Formula & Symmetry & Functional & Calculated minimum vertical band gap [eV] \\
\hline
cubic Rb$_2$LiScF$_6$ & Fm$\bar{3}$m & HSE12 & 10.13 \\